First-principles data

compound	case	theory	remark	adsorption energy prior to reaction (negative values indicate binding) [eV]	reaction energy from separated reactants to separated products [eV]	pre-desorption reaction energy E_rxn (vs. separated reactants) [eV]	desorption energy of the gaseous byproduct [eV]
α-cristobalite SiO2(101) with 4.9 single silanols per nm²	reaction O-SiH2(NHtBu)* + N2O → O-SiH(NHtBu)(OH)* + N2 (oxidant's insertion; following O-H* + SiH2(NHtBu)2 → O-SiH2(NHtBu)* + tBuNH2; the grafted Si is bonded to one O of the surface), 1.63 nm² cell	HSE06-D3(BJ)//r2SCAN+rVV10 with a ωB97M-V cluster correction	not checked against measurements	-0.29	-4.81	-4.95	0.14